r²SCAN+D3(BJ) gives triclinic C$_{24}$H$_{15}$F$_6$O$_8$BiS$_8$ (P$\bar{1}$) a directionally averaged hole effective mass (harmonic mean) of 1.685 mₑ.
DFT (PBEsol) predicts that orthorhombic MnGa$_2$SbO$_8$ (Cmmm) has a speed of sound (longitudinal, polycrystalline) of 7.397 km/s, an isotropic aggregate V$_S$ of 3.965 km/s and a Debye temperature derived from elastic moduli of 608.0 K.
hybrid DFT (HSE06) predicts that monoclinic Zr$_4$AsSe$_5$ (C2/m) has a theoretical band-gap energy of 0.0 eV.
r²SCAN+D3(BJ) gives tetragonal C$_4$H$_8$I$_4$Sn (P$\bar{4}$2$_1$c) (external pressure of 4.5 GPa) (remark: without LO-TO splitting) a highest phonon wavenumber at q = 0 (without LO–TO splitting) of 3203 1/cm.
DFT (r2SCAN) gives Ni3Ti-type TiPt$_3$ (applied [0001]–[11$\bar{2}$0] shear of +3.38%) an average nearest-neighbour interatomic distance of 2.733 Å, a minimum first-shell distance around Ti of 2.726 Å and a d$_{max}$ from Ti to its first coordination shell of 2.824 Å.
PET-OMat-S (machine-learned potential) gives trigonal rubidium chromium vanadium chloride (RbCrVCl$_6$) (P$\bar{3}$1m) an isotropic aggregate V$_S$ of 1.750 km/s and a Debye temperature derived from elastic moduli of 189.9 K.
MACE-MPA-0 (machine-learned potential) predicts that hexagonal niobium palladium germanide (NbPd$_3$Ge$_2$) (P6$_3$/mmc) has a bulk modulus of 161 GPa.
DFT (r2SCAN) gives Mg2Ni2Ga3 (C2/m) an E$_f$ of -0.4 eV per atom.